Simulation summary

With r2SCAN, we obtain for Mg2GeSiN4 (Pmn21) an εs of 8.5.

With r2SCAN+rVV10, we obtain for CdAlBiTe (R3m) (at 600 K) a cubic force at classical thermal amplitudes (% of harmonic) of 29, a % of heat-carrying phonon scattering from 4ph processes of 39 and a percentage of lattice thermal conductivity from wave-like tunnelling of 2.

With r2SCAN+U, we obtain for CrTiWO6 (P42nm) a Cr RMS displacement per axis at 298 K of 0.054 angstrom, a Ti RMS displacement per axis at 298 K of 0.068 angstrom, a W RMS displacement per axis at 298 K of 0.054 angstrom and an O RMS displacement per axis at 298 K of 0.069 angstrom.

Calculations on electrons in HfPdSi (Pnma) with HSE06 with spin–orbit coupling yield a largest ratio of power factor to scattering time at 300 K of 3.1 ×10¹⁰ W/(m K² s), a largest ratio of power factor to scattering time at 600 K of 12 ×10¹⁰ W/(m K² s) and a largest ratio of power factor to scattering time at 900 K of 25 ×10¹⁰ W/(m K² s).

Calculations on SrBiGaO5 (C2/c) with r2SCAN with spin–orbit coupling yield an intrinsic thermopower at 900 K of -797 uV/K.

Calculations on SrRuTeO6 (P312) with r2SCAN yield a closest Te–O contact distance of 1.95 angstrom, a closest Ru–O contact distance of 1.99 angstrom and a closest Sr–O contact distance of 2.55 angstrom.

Calculations on Mn2CoAl (F-43m) with r2SCAN yield a Mn RMS displacement per axis at 298 K of 0.066 angstrom, a Co RMS displacement per axis at 298 K of 0.066 angstrom and an Al RMS displacement per axis at 298 K of 0.071 angstrom.

Calculations on LaYGa2O6 (Pmc21) (at 300 K) with r2SCAN yield a median mean free path of heat carriers of 41 nm, a median speed of heat-carrying phonons of 3.3 km/s and a median heat-carrier lifetime of 10 ps.

With r2SCAN with spin–orbit coupling, we obtain for electrons in ordered Ge0.125Si0.875O2 (P3121) an absolute Seebeck coefficient S(T = 600 K) at doping level N = 1e+18 cm⁻³ of -508 uV/K, an absolute Seebeck coefficient S(T = 600 K) at doping level N = 1e+19 cm⁻³ of -312 uV/K and an absolute Seebeck coefficient S(T = 600 K) at doping level N = 1e+20 cm⁻³ of -138 uV/K.

With HSE06 with spin–orbit coupling, we obtain for holes in BiAl2Se4 (P4/nnc) a largest ratio of power factor to scattering time at 300 K of 13 ×10¹⁰ W/(m K² s), a largest ratio of power factor to scattering time at 600 K of 18 ×10¹⁰ W/(m K² s) and a largest ratio of power factor to scattering time at 900 K of 19 ×10¹⁰ W/(m K² s).

With r2SCAN+U, we obtain for Mg2Ni2Ta2O9 (P-3c1) (at 300 K) a frequency at 50% cumulative lattice thermal conductivity for 100 nm grains of 75 1/cm and a frequency at 90% cumulative lattice thermal conductivity for 100 nm grains of 176 1/cm.

With r2SCAN, we obtain for LaPS (Pnma) (at 600 K) a median speed of the phonons responsible for heat conduction along the hardest heat-flow direction of 1.9 km/s and a τ_median of heat carriers along the axis of smallest κ of 8.9 ps.

Calculations on Cu3SbSe4 (P-43m) with r2SCAN yield a first moment of the normalized copper partial phonon density of states of 124 1/cm, a first moment of the normalized antimony partial phonon density of states of 126 1/cm and a first moment of the normalized selenium partial phonon density of states of 144 1/cm.

With r2SCAN, we obtain for ordered CuGa0.5Al0.5S2 (I-42m) a refractive index for light polarized perpendicular to the c axis of 2.534 and a refractive index for light polarized along the c axis of 2.626.

With r2SCAN, we obtain for Li8TaNb7O24 (R3) a gravimetric heat capacity (T = 300 K) of 0.607 J/(g K).

With r2SCAN, we obtain for SrAcAl3O7 (Cmm2) an Ac a-axis RMS displacement at 298 K of 0.082 angstrom, an RMS atomic displacement (Ac, b axis, 298 K) of 0.062 angstrom, an rms displacement of Ac along c at 298 K of 0.071 angstrom, an O a-axis RMS displacement at 298 K of 0.090 angstrom, an RMS atomic displacement (O, b axis, 298 K) of 0.089 angstrom and an rms displacement of O along c at 298 K of 0.081 angstrom.